First-principles data

Calculations on a W self-adatom on W(110) with 25 at.% Cu in the outermost layer with r²SCAN+rVV10 (remark: the added element's arrangement is assumed) yield a closest W separation at the diffusion saddle point (lowest-barrier hop) of 2.34 Å, a transition-state height above the clean surface's topmost atom, for the lowest-barrier hop of 1.72 Å, a q_Bader at the saddle point of the easiest hop of -0.03 e and a magnitude of the adatom's Hirshfeld spin moment at the transition state of the lowest-barrier hop of 0.00 μB.